crystal & symmetry & system & functional & remark & result & measured \\
\hline
CrZn15Ge16P32 & I-4 & - & HSE06 hybrid DFT & - & calculated VBM–CBM gap 1.1 eV & - \\
defect chalcopyrite ZnGa2S4 & I-4 & - & HSE06 hybrid DFT & - & calculated smallest valence-to-conduction band separation at the same k-point 3.59 eV & - \\
MgMnO3 & R-3 & neutral Mn vacancy & r2SCAN+rVV10 & - & vacancy-induced change in total magnetic moment 0.90 μB & - \\
Ti3TaAl2C2 & P3m1 & - & RPA on RPBE's orbitals, for r2SCAN+rVV10's lowest face & - & RPA surface energy 2.27 J m-2 & - \\
GdScO3 & Pnma & - & r2SCAN+rVV10 & - & modulus of rigidity (G) 90 GPa; Young's modulus 232 GPa & - \\
HfZrC & Imma & - & r2SCAN meta-GGA & - & ΔE$_{f}$ -0.8 eV per atom & - \\
MgZn$_{2}$As$_{2}$ & P$\bar{3}$m1, trigonal & - & B3LYP & - & volume per atom 20 Å³/atom & - \\
hexagonal antiperovskite NaBa$_{3}$N & - & - & r2SCAN meta-GGA & - & density ρ 3.39 g cm⁻³; formation energy ΔE$_{cp}$ relative to the most competing phases -25 meV/atom; cohesive energy of the solid 2.79 eV per atom; total DOS at the Fermi energy 0.60 per eV per atom & - \\
Sc$_{6}$N$_{5}$ & C2/m, monoclinic & - & r2SCAN+rVV10 & - & total magnetic moment per atom 0.0 μB/atom & - \\
(001)-oriented Cu$_{12}$Ga$_{3}$Ge surface & Pmm2, orthorhombic & slab: large & BEEF-vdW, on RPBE's structures & - & BEEF-vdW adsorption energy of COOH -0.20 eV; BEEF-vdW adsorption energy of HCOO -1.21 eV; BEEF-vdW adsorption energy difference (COOH minus HCOO) 1.02 eV & - \\
CuPt-ordered GaAlAs2 & R3m & - & r2SCAN+rVV10 & no self-trapped carrier was found & hole self-trapping energy 0.00 eV & - \\
ZnGaAsS & R3m, rhombohedral & - & DFT (PBEsol) & - & bulk modulus 72 GPa & - \\
MgZr5N6 & C2/m & dilute Fe solute & r2SCAN meta-GGA & - & solution energy of Fe relative to its pure element 0.75 eV; Fe solution enthalpy at saturation 0.75 eV; relaxation volume of the Fe solute -3.3 Å³ & - \\
(011)-oriented HfCrCo surface & Amm2, orthorhombic & - & r2SCAN meta-GGA & - & surface energy σ 2.4 J m-2 & - \\
ScPtAl$_{5}$ & P4/mmm, tetragonal & - & r2SCAN meta-GGA & - & modulus of rigidity (G) 67 GPa; Young's modulus 168 GPa & - \\
Cs2Li2HfSe4 & C222 & - & r2SCAN+rVV10 & - & total magnetic moment per atom 0.0 μB/atom & - \\
ScTaO$_{4}$ (scandium tantalate) & C2/c, monoclinic & (010) slab & r2SCAN meta-GGA & - & χ (semilocal DFT) 4.15 eV; E$_{vac}$ − E$_{VBM}$ (semilocal DFT) 8.41 eV & - \\
alpha-cadmium phosphide & P4$_{2}$/nmc, tetragonal & - & r2SCAN+rVV10 & - & ΔE$_{f}$ -0.1 eV per atom & formation enthalpy -27.4 kcal/mol, or -0.238 eV/atom (298 K) \\
Sc8N5 & R-3m & - & r2SCAN meta-GGA & - & ΔE$_{f}$ -1.7 eV per atom & - \\
LiCu$_{3}$S$_{3}$ & R$\bar{3}$, rhombohedral & neutral vacancy on the Cu sublattice & r2SCAN meta-GGA & - & vacancy-induced change in total magnetic moment 0.00 μB & - \\
Tl$_{2}$Mg$_{2}$S$_{5}$ & P$\bar{3}$m1, trigonal & - & r2SCAN+rVV10 & - & modulus of rigidity (G) 17 GPa; Young's modulus 45 GPa & - \\
RhTaO$_{4}$ & I4$_{1}$md, tetragonal & - & r2SCAN meta-GGA & - & bulk modulus 249 GPa & - \\
(331)-oriented TiWTc$_{2}$ surface & Fm$\bar{3}$m, cubic & - & r2SCAN meta-GGA & - & WF 4.2 eV & - \\
KCu$_{4}$S$_{4}$ & P$\bar{3}$m1, trigonal & neutral vacancy on the Cu sublattice, at the Cu-rich extreme & r2SCAN meta-GGA & - & defect formation enthalpy ΔH$_{f}$ 0.7 eV & - \\
Gd$_{5}$Si$_{2}$BO$_{13}$ & Pm, monoclinic & - & r2SCAN meta-GGA & - & density ρ 6.88 g cm⁻³; formation energy ΔE$_{cp}$ relative to the most competing phases 6 meV/atom; cohesive energy of the solid 6.96 eV per atom & - \\
Bi$_{2}$Mg$_{4}$O$_{9}$ & P$\bar{3}$c1, trigonal & - & DD-RSH-CAM & - & calculated electronic band gap from the dielectric-dependent range-separated hybrid DD-RSH-CAM 4.03 eV & - \\
CsZnPO$_{4}$ (cesium zinc phosphate) & Pna2$_{1}$, orthorhombic & (110) slab & r2SCAN+rVV10 & - & surface energy σ 0.6 J m-2 & - \\
half-Heusler YAuSn & - & - & r2SCAN meta-GGA & - & modulus of rigidity (G) 46 GPa; Young's modulus 117 GPa & - \\
Pb$_{3}$CrO$_{6}$ & Cmc2$_{1}$, orthorhombic & - & r2SCAN meta-GGA & - & total magnetic moment per atom 0.0 μB/atom & - \\
CoGaGe$_{2}$ & Cmcm, orthorhombic & Si at infinite dilution & r2SCAN meta-GGA & - & solution energy of Si relative to its pure element -0.27 eV; Si solution enthalpy at saturation 0.48 eV; relaxation volume of the Si solute -3.5 Å³ & - \\
Ba$_{2}$ZrS$_{4}$ & I4/mmm, tetragonal & - & r2SCAN+rVV10 & - & density ρ 4.23 g cm⁻³; formation energy ΔE$_{cp}$ relative to the most competing phases -2 meV/atom; cohesive energy of the solid 5.50 eV per atom & - \\
kesterite-type CZTS & - & - & r2SCAN+rVV10 & - & total magnetic moment per atom 0.0 μB/atom & - \\